Calculations on F$_{6}$MgRb$_{2}$Zn (space group P4/mmm) with HSE06 yield a theoretical maximum gap around the Fermi energy of 7.594 eV and a theoretical E$_{LUMO}$ − E$_{HOMO}$ of 7.594 eV.

Calculations on the (100) surface plane of GaIn$_{2}$N$_{5}$Sc$_{2}$ (space group C2/m) (t$_{film}$ = 18.4 Å) with r²SCAN yield an E$_{vac}$ − E$_{F}$ of 5.27 eV.